Calculated properties

Neutral antisite Pd on the In sublattice (Pd_In) in InMnPd6 (space group No. 123) (32-atom cell, chemical potentials of the pure elements) was studied in r2SCAN, where its formation energy equals 1.76 eV.

Within PBEsol, neutral antisite Ga on the Sb sublattice (Ga_Sb) in AsGaIn2Sb2 (space group No. 119) (30-atom cell, chemical potentials of the pure elements) is found to have a formation energy of 1.17 eV.

Neutral antisite Nb on the Fe sublattice (Nb_Fe) in Fe4Nb5Si4 (space group No. 87) (26-atom cell, chemical potentials of the pure elements) was studied in PBEsol (remark: doubtful: the cells may be in different spin or electronic states, so their differences needn't come from the stated change), where its formation energy equals 1.25 eV.

Neutral antisite P on the As sublattice (P_As) (site 2 of 5) in ordered In0.5Al0.5P0.375As0.625 (space group No. 8) (32-atom cell, chemical potentials of the pure elements) was studied in LDA (remark: doubtful: it includes the strain energy of another functional's geometry), where its formation energy equals -0.07 eV.

Within AM05, a neutral Rh interstitial in ZrRhAs (space group F-43m) (24-atom cell, from the pure elements) (remark: doubtful: it includes the strain energy of another functional's geometry) is found to have a formation energy of 1.81 eV.

Within r2SCAN, a neutral Ge vacancy (5-fold site) in La2Au4AgGe3 (space group P-4m2) (30-atom cell, from the pure elements) is found to have a formation energy of 0.58 eV.

Within PBEsol, a neutral vacant Pd site (Va_Pd) (next to 6 Ga and 3 U) in GaPdU (space group No. 157) (27-atom cell, chemical potentials of the pure elements) is found to have a formation energy of 2.22 eV.

Neutral interstitial In (In_i) in In6MgZr5 (space group No. 2) (24-atom cell, chemical potentials of the pure elements) was studied in PBEsol, where its formation energy equals 2.38 eV.

A neutral Li interstitial in B7P4AsSb2 (space group Cm) (42-atom cell, from the pure elements) was studied in PBEsol, where its formation energy equals 1.22 eV.

A neutral vacant Sn site (Va_Sn) in BrCsF2Sn (space group No. 8) (35-atom cell, chemical potentials of the pure elements) was studied in PBEsol, where its formation energy equals 0.75 eV.

Neutral antisite Ge on the Sn sublattice (Ge_Sn) (next to 1 Si and 3 Sn) in Ge7Si2Sn3 (space group No. 156) (36-atom cell, chemical potentials of the pure elements) was studied in SCAN+rVV10 (remark: doubtful: it includes the strain energy of another functional's geometry), where its formation energy equals -0.27 eV.

Neutral antisite Cd on the Te sublattice (Cd_Te) (site 4 of 4) in ordered Cd0.25Zn0.75Te (space group No. 160) (32-atom cell, chemical potentials of the pure elements) was studied in r2SCAN, where its formation energy equals 3.37 eV.

A neutral Kr interstitial defect (Kr_i) in AuC2Hf4S (space group No. 187) (32-atom cell, chemical potentials of the pure elements) was studied in PET-MAD-S 1.6 (machine-learned potential), where its formation energy equals 7.08 eV.

Within r2SCAN, a neutral vacant Ni site (Va_Ni) (site 2 of 7) in CuNi14Pt (space group No. 38) (48-atom cell, chemical potentials of the pure elements) is found to have a formation energy of 1.78 eV.

Within r2SCAN, a neutral In vacancy (site 6 of 6) in In2AsSb (space group Pm) (24-atom cell, from the pure elements) is found to have a formation energy of 3.31 eV.

Neutral interstitial Bi (Bi_i) in BaBiHMg (space group No. 156) (32-atom cell, chemical potentials of the pure elements) was studied in HSE06 (remark: doubtful: it includes the strain energy of another functional's geometry), where its formation energy equals 3.56 eV.

Within r2SCAN, a neutral H interstitial defect (H_i) in CSnY2 (space group No. 166) (28-atom cell, chemical potentials of the pure elements) is found to have a formation energy of -0.25 eV.

A neutral vacant C site (Va_C) (next to 6 Ta) in C5Ta2W3 (space group No. 187) (40-atom cell, chemical potentials of the pure elements) was studied in PBEsol, where its formation energy equals 1.02 eV.

A neutral K vacancy (18-fold site) in K3Au3As2 (space group R-3m) (32-atom cell, from the pure elements) was studied in SevenNet-l3i5 (machine-learned potential), where its formation energy equals 0.92 eV.

Within r2SCAN, neutral interstitial Ba (Ba_i) in BaHf2O6Pb (space group No. 38) (30-atom cell, chemical potentials of the pure elements) (remark: doubtful: two programs disagree under PBEsol) is found to have a formation energy of 2.24 eV.

A neutral O interstitial defect (O_i) in AuPSr (space group No. 119) (30-atom cell, chemical potentials of the pure elements) was studied in SOGGA (remark: doubtful: it includes the strain energy of another functional's geometry), where its formation energy equals -2.82 eV.

Within PBEsol, a neutral vacant Pt site (Va_Pt) (next to 3 Ni and 9 Pt) in NiPt3 (space group No. 187) (in the platinum-rich limit, using a cell of 36 atoms) is found to have a formation energy of 1.32 eV.

Within r2SCAN, a neutral vacant O site (Va_O) (site 3 of 8) in HfO8Ti2V (space group No. 8) (36-atom cell, chemical potentials of the pure elements) is found to have a formation energy of 4.76 eV.

Neutral interstitial Se (Se_i) in F3SeSr3 (space group No. 148) (28-atom cell, chemical potentials of the pure elements) was studied in r2SCAN, where its formation energy equals -5.07 eV.

Within r2SCAN, a neutral P vacancy (site 2 of 3) in In2PSb (space group Pm) (24-atom cell, from the pure elements) is found to have a formation energy of 2.60 eV.

Within rVV10, a neutral vacant Se site (Va_Se) (site 2 of 7) in ordered InSe0.875S0.125 (space group No. 156) (48-atom cell, chemical potentials of the pure elements) is found to have a formation energy of 2.14 eV.

Within PBEsol, neutral antisite As on the P sublattice (As_P) (site 5 of 6) in ordered Ga0.5Al0.5P0.75As0.25 (space group No. 1) (32-atom cell, chemical potentials of the pure elements) is found to have a formation energy of 0.27 eV.

Within rMS-RPBEl, neutral antisite Sn on the Al sublattice (Sn_Al) in Al2O4Sn (space group No. 40) (42-atom cell, chemical potentials of the pure elements) (remark: doubtful: it includes the strain energy of another functional's geometry) is found to have a formation energy of 5.72 eV.

Within HSE06, neutral antisite Pt on the Sb sublattice (Pt_Sb) in PtSbSi (space group No. 61) (24-atom cell, chemical potentials of the pure elements) (remark: doubtful: it includes the strain energy of another functional's geometry) is found to have a formation energy of 1.70 eV.

Within r2SCAN, a neutral vacant Ti site (Va_Ti) in MoPdTi2 (space group No. 225) (32-atom cell, chemical potentials of the pure elements) is found to have a formation energy of 3.62 eV.

Within PET-OMat-S (machine-learned potential), a neutral vacant W site (Va_W) in Pd6WZn (space group No. 123) (32-atom cell, chemical potentials of the pure elements) is found to have a formation energy of 1.13 eV.

Within PET-OMat-S (machine-learned potential), neutral antisite S on the Se sublattice (S_Se) (site 3 of 4) in Pt2S2Se4Ta (space group No. 8) (27-atom cell, chemical potentials of the pure elements) (remark: doubtful: it includes the strain energy of another functional's geometry) is found to have a formation energy of 0.11 eV.